cubic BaCa3S [Pm-3m] was studied in DFT (PBE), where its atomic volume equals 39.1 Å3/atom.